DFT results

Within transition-state theory on ωB97M-V//r2SCAN+rVV10, H2 adsorbed on a full inhibitor layer of isopropanol (bound by iPrOH + OH* → C3H7O* + H2O; 3.6 per nm²) on amorphous Al₂O₃ film surface with an areal OH density of 7.2/nm² (1.11 nm² cell, gas at 10 Pa) (remark: r2SCAN+rVV10 missed its lab check on layers' densities and losses; one patch of a glass that a learned potential made; the slab has a lower form) is found to have a log10 of the equilibrium fractional coverage by the intact molecule at 250 °C, ignoring reactions of -8.2.